Crystal; Space group; Theory; Bulk modulus [GPa]
intermetallic TiCu₄; I4/m, no. 87; PET-OMAD-S (machine-learned potential); 142